Computed values

fluorine-functionalized amorphous HfO2 at a coverage of 6.7 F/nm², reaction F* + HfCl4 → Cl* + HfFCl3, 1.19 nm² surface unit cell
functional: HSE06-D3(BJ)//r2SCAN+rVV10
remark: not checked against measurements; one patch of a glass that a learned potential made; the slab has a lower form
energy of the adsorbed products relative to the separated reactants: -1.92 eV
reaction energy to the fully separated products, referenced to the separated reactants: 0.02 eV
byproduct desorption energy, E_des: 1.94 eV

silicon (100)-(2×1) surface in which every dimer carries one OH group and one hydrogen atom (OH always on the same side of the row), reaction O-[C3H9Si]* + Hf(NMe2)4 → O-Hf(NMe2)3* + [C3H9Si]NMe2 (Hf(NMe2)4 = tetrakis(dimethylamido)hafnium) at a full inhibitor layer of (dimethylamino)trimethylsilane (bound by SiMe3(NMe2) + H* → SiC3H9* + C2H7N; 3.4 per nm²), less one molecule per cell,, 1.18 nm² surface unit cell
functional: optB88-vdW//r2SCAN+rVV10
remark: not checked against measurements
energy of the adsorbed products relative to the separated reactants: 0.06 eV

bare NiAl(110), reaction MoOCl4 → MoCl4* + O*, 0.92 nm² cell
functional: r2SCAN+rVV10
remark: not checked against measurements
energy of the adsorbed products relative to the separated reactants: -3.66 eV

hydroxylated m-ZrO2(-111), bridging OH coverage 4.5 nm⁻², reaction Ru(cymene)(chd) → Ru(cymene)* + chd (Ru(cymene)(chd) = (1,3-cyclohexadiene)(p-cymene)ruthenium), 1.33 nm² surface unit cell
functional: r2SCAN+rVV10
remark: not checked against measurements; other bonds change too
energy of the adsorbed products relative to the separated reactants: 0.28 eV
reaction energy to the fully separated products, referenced to the separated reactants: 0.93 eV
byproduct desorption energy, E_des: 0.64 eV

pristine TiN(100), reaction [C4H4N]* + Mo(CO)6 → [C4H4N]Mo(CO)5* + CO at a full inhibitor layer of pyrrole (bound by pyrrole → C4H4N* + ½ H2; 3.9 per nm²), 1.78 nm² surface unit cell
functional: r2SCAN+rVV10
remark: not checked against measurements; other bonds change too
energy of the adsorbed products relative to the separated reactants: 0.20 eV
reaction energy to the fully separated products, referenced to the separated reactants: 0.22 eV

clean W(110) surface, reaction [C4H9S]* + WOCl4 → Cl* + [C4H9S]WOCl3 at a full inhibitor layer of butanethiol (bound by BuSH → C4H9S* + ½ H2; 6.1 per nm²), less one molecule per cell,, 1.48 nm² surface unit cell
functional: optB88-vdW//r2SCAN+rVV10
remark: not checked against measurements; the reference layer relaxed to a lower form
reaction energy to the fully separated products, referenced to the separated reactants: 1.13 eV

amorphous Si3N4 surface with 4.3 NH2 nm⁻² and 4.3 NH nm⁻², reaction N-H* + CCTBA → N-Co2(CO)6(C6H10·H)* (with further changes of bonds; CCTBA = dicobalt hexacarbonyl tert-butylacetylene), 1.16 nm² surface unit cell
functional: r2SCAN+rVV10
remark: not checked against measurements; its edge-sharing tetrahedra may be unusually reactive; one patch of a glass that a learned potential made; other bonds change too; the slab has a lower form
energy of the adsorbed products relative to the separated reactants: -0.17 eV

amorphous SiO2 surface bearing 4.1 OH groups per nm², reaction O-[C3H9Si]* + Al(iBu)3 → O-Al(iBu)2* + [C3H9Si]iBu (Al(iBu)3 = triisobutylaluminium) at a full inhibitor layer of (dimethylamino)trimethylsilane (bound by SiMe3(NMe2) + H* → SiC3H9* + C2H7N; 2.8 per nm²), 1.45 nm² surface unit cell
functional: r2SCAN+rVV10
remark: not checked against measurements; one patch of a glass that a learned potential made; the slab has a lower form
energy of the adsorbed products relative to the separated reactants: -0.70 eV
reaction energy to the fully separated products, referenced to the separated reactants: -0.60 eV

clean Co(0001) surface, reaction CoCp(CO)2 → Co(CO)2* + C5H5* (CoCp(CO)2 = dicarbonyl(cyclopentadienyl)cobalt) at a full inhibitor layer of (dimethylamino)trimethylsilane (bound by SiMe3(NMe2) → SiC5H14N* + ½ H2; 2.0 per nm²), less one molecule per cell,, 1.47 nm² surface unit cell
functional: r2SCAN+rVV10
remark: not checked against measurements; other bonds change too
energy of the adsorbed products relative to the separated reactants: -2.65 eV

clean Pt(111) surface, reaction Ru(tmm)(CO)3 → Ru(tmm)(CO)3* (between the inhibitors; Ru(tmm)(CO)3 = tricarbonyl(trimethylenemethane)ruthenium) at a full inhibitor layer of pyridine (bound by pyridine → C5H4N* + ½ H2; 4.2 per nm²), less one molecule per cell,, 1.67 nm² surface unit cell
functional: rev-vdW-DF2//r2SCAN+rVV10
remark: not checked against measurements; the inhibitors move aside, over an unknown barrier
energy of the adsorbed products relative to the separated reactants: -1.46 eV

clean Mo(110) surface, reaction Ru(acac)2(CO)2 → C12H13O6Ru* + H* (by C-H scission; Ru(acac)2(CO)2 = bis(acetylacetonato)dicarbonylruthenium), 1.54 nm² surface unit cell
functional: optB88-vdW//r2SCAN+rVV10
remark: not checked against measurements
annealed-surface reaction energy, separated reactants to adsorbed products: -5.62 eV

amorphous MoO3 with 4.1 OH per nm² (a model of molybdenum's native oxide), carrying the product of O-H* + Ru(EtCp)(NC4H4) → O-Ru(EtCp)* + pyrrole, reaction Ru(EtCp)* + H2 → RuH(EtCp)* + H* (with that H on an atom that held the fragment), 1.46 nm² surface unit cell
functional: rev-vdW-DF2//r2SCAN+rVV10
remark: not checked against measurements; one patch of a glass that a learned potential made; the precursor's own reaction is doubtful
energy of the adsorbed products relative to the separated reactants: -0.10 eV

uncovered cubic TaN(100) in a distorted form, reaction Hf(NO3)4 → HfN4O12* (with its ring open), 1.54 nm² surface unit cell
functional: rev-vdW-DF2//r2SCAN+rVV10
remark: not checked against measurements; a structure isn't fully relaxed; its electronic state is in doubt; the ideal slab's distortion is peculiar to this cell
annealed-surface reaction energy, separated reactants to adsorbed products: -8.48 eV

native-oxide model for ruthenium consisting of a disordered RuO2 layer on Ru(0001) with 3.8 OH per square nanometre, reaction O-[C4H12NSi]* + Hf(NMe2)4 → O-Hf(NMe2)3* + [C4H12NSi]NMe2 (Hf(NMe2)4 = tetrakis(dimethylamido)hafnium) at a full inhibitor layer of bis(dimethylamino)dimethylsilane (bound by SiMe2(NMe2)2 + H* → SiC4H12N* + C2H7N; 1.9 per nm²), 1.57 nm² surface unit cell
functional: optB88-vdW//r2SCAN+rVV10
remark: not checked against measurements; its electronic state is in doubt; one patch of a glass that a learned potential made
energy of the adsorbed products relative to the separated reactants: -0.54 eV
reaction energy to the fully separated products, referenced to the separated reactants: -1.32 eV

clean Cu(111) surface, reaction Ru(tmm)(CO)3 → Ru(CO)3* + tmm* (Ru(tmm)(CO)3 = tricarbonyl(trimethylenemethane)ruthenium) at a full inhibitor layer of butanoic acid (bound by nPrCOOH → C4H7O2* + ½ H2; 6.1 per nm²), less one molecule per cell,, 1.48 nm² surface unit cell
functional: optB88-vdW//r2SCAN+rVV10
remark: not checked against measurements; the inhibitors move aside, over an unknown barrier
energy of the adsorbed products relative to the separated reactants: 1.15 eV

clean Ru(0001) surface, reaction [C6H6N]* + Al(iBu)3 → iBu* + [C6H6N]Al(iBu)2* (Al(iBu)3 = triisobutylaluminium) at a full inhibitor layer of aniline (bound by aniline → C6H6N* + ½ H2; 1.9 per nm²), 1.57 nm² surface unit cell
functional: r2SCAN+rVV10
remark: not checked against measurements
energy of the adsorbed products relative to the separated reactants: -1.41 eV